First-principles data

orthorhombic NiPtFe3Hf [#25], under 2.5 GPa
functional: GGA-PBEsol
mean density of states in a window of roughly ±0.2 eV centred on EF: 0.972 states/eV per atom
spin polarisation in the vicinity of the Fermi level: -44.41 %
highest spin magnetic moment among all atomic sites: 2.585 μB

cubic Mn3Si [#223], under 4 GPa
functional: HSE
mean density of states in a window of roughly ±0.2 eV centred on EF: 0.401 states/eV per atom
spin polarisation in the vicinity of the Fermi level: -50.96 %
highest spin magnetic moment among all atomic sites: 3.971 μB
measured: Mn3Si (DO3, Fm-3m) at ambient pressure: ordered moment = 1.7 μB (for Mn, B site, neutron diffraction)

tetragonal Pb4Sb2S [#139]
functional: GGA-PBEsol
mean density of states in a window of roughly ±0.2 eV centred on EF: 0.339 states/eV per atom

Mg4GaSn5 [P4/mmm], +3% uniaxial strain along [110]
functional: r²SCAN
mean density of states in a window of roughly ±0.2 eV centred on EF: 0.413 states/eV per atom
E(ε) − E(0): 1.622 meV atom⁻¹
uniaxial stress σ (positive in tension): 0.539 GPa